Computed values

| formula | space group | functional | highest polar longitudinal frequency [cm-1] |
|---|---|---|---|
| ordered Cd0.75Zn0.25Te | P-43m | r2SCAN and r2SCAN+rVV10 | 182 |